monoclinic HfO2 [P2_1/c], hafnium interstitial, charge +1, spin 1/2, about C1 symmetry | HSE06 hybrid DFT | net spin on all the Hf atoms 0.71 electrons | net spin on all the O atoms 0.29 electrons